First-principles data

underdense amorphous InGaZnO$_{4}$ of density 5.24 g/cm³, Zn atom (bonded to 4 O; 3.87 Å from the defect) at interstitial H (charge -1; as a hydroxyl; nearest metals Zn at 2.4 Å, In at 2.6 Å, In at 3.0 Å, Ga at 3.2 Å and Ga at 3.2 Å) | r2SCAN meta-GGA (remark: such values missed their lab check; a learned potential made the glass; metals trap two of the electrons, and in HSE06 such forms are almost never as stable as charge +1; includes a lasting rearrangement of the glass; the sign means little, as η is near 1) | ⁶⁷Zn quadrupole coupling C_Q (eQV_zz/h): 25.1 MHz | asymmetry η$_{Q}$ of the quadrupole coupling tensor: 0.92